{"compound": "zirconium vanadium oxide (ZrVO4)", "space_group": "C2/c", "system": "temperature: 300", "method": "DFT (r2SCAN)", "share of the heat-carrying phonons' scattering that is by four-phonon collisions at 300 K by the Boltzmann equation in r2SCAN [%]": 3.9, "free path beyond which half of the heat is carried at 300 K by the Boltzmann equation in r2SCAN [nm]": 29.3}
{"compound": "sodium gadolinium sulfide (NaGd4S5)", "space_group": "R-3m", "system": "temperature: 300", "method": "DFT (r2SCAN)", "share of the heat-carrying phonons' scattering that is by four-phonon collisions at 300 K by the Boltzmann equation in r2SCAN [%]": 19.2, "free path beyond which half of the heat is carried at 300 K by the Boltzmann equation in r2SCAN [nm]": 66.7}
{"compound": "cubic BaZrO3", "space_group": "Pm-3m", "method": "B3LYP", "static dielectric constant": 58.9, "lab value": "static permittivity = 43 (ceramic, at 1 MHz)"}
{"compound": "Cs3SbS3", "space_group": "P213", "system": "(211) surface plane", "method": "r²SCAN+rVV10", "surface energy [J/m2]": 0.30}
{"compound": "zirconium zinc arsenide (Zr2ZnAs)", "space_group": "P4/nmm", "method": "DFT (r2SCAN)", "density [g/cm³]": 6.16, "energy above competing phases [meV/atom]": 509, "cohesive energy [eV/atom]": 4.30, "states at Fermi level [per eV per atom]": 0.83}
{"compound": "titanium gallium antimonide (Ti6GaSb)", "space_group": "Amm2", "method": "DFT (r2SCAN)", "volume [Å³/atom]": 17.1}
{"compound": "β-GaSe", "space_group": "P63/mmc", "method": "AMSET without the carriers' screening of phonons (r²SCAN's bands fitted to HSE06's, with spin-orbit coupling)", "mobility of electrons at 600 K by AMSET [cm²/(V s)]": 57, "peak power factor with electrons at 600 K by AMSET [μW/(cm K²)]": 46.7, "Seebeck coefficient with 10¹⁹ electrons per cm³ at 600 K by AMSET [μV/K]": -448, "peak figure of merit with electrons at 600 K for an assumed lattice": 1.47, "mobility of electrons at 600 K by AMSET along the second-best axis [cm²/(V s)]": 61, "rate at which polar phonons scatter electrons in the pure crystal at 600 K [per ps]": 75.1}
{"compound": "Ag3Ga intermetallic", "space_group": "P-6m2", "method": "isotropic Eliashberg theory in r²SCAN", "superconducting temperature by isotropic Eliashberg theory [K]": 0.0}
{"compound": "erbium nickel aluminum germanide (Er5Ni3Al3Ge4)", "space_group": "Pmmn", "method": "r²SCAN, from the optical spectrum", "plasma energy of the free electrons [eV]": 1.48}
{"compound": "HT-clinoenstatite magnesium metasilicate", "method": "hybrid DFT (HSE06)", "theoretical band gap [eV]": 6.60, "lab value": "MgSiO3 (enstatite, Pbca): band gap = 8.8 eV (300 K, normal-incidence specular reflectance)"}
{"compound": "YBeBi intermetallic", "space_group": "Cmcm", "method": "r²SCAN+rVV10", "shear modulus [GPa]": 22, "Young's modulus [GPa]": 56}
{"compound": "sodium lanthanum telluride (NaLa5Te8)", "space_group": "I-4", "method": "DFT (r2SCAN)", "volume [Å³/atom]": 32.9}
{"compound": "Ruddlesden–Popper Li2SrNb2O7", "space_group": "Cmcm", "method": "DD-RSH-CAM with spin-orbit coupling", "theoretical excess of the least direct gap over the band gap by DD-RSH-CAM [eV]": 0.01}
{"compound": "Y4Ni3Rh", "space_group": "Pmm2", "method": "DFT (r2SCAN)", "formation energy [eV/atom]": -0.49}
{"compound": "copper scandium sulfide (CuSc5S8)", "space_group": "F-43m", "method": "DFT (r2SCAN)", "lattice thermal conductivity in its best direction at 300 K by the Boltzmann equation in r2SCAN [W/(m K)]": 4.22}
{"compound": "ordered inverse spinel manganese orthotitanate", "method": "r²SCAN+U", "density [g/cm³]": 4.51, "energy above competing phases [meV/atom]": 0, "lab value": "density = 4.49 g/cm³ (α)"}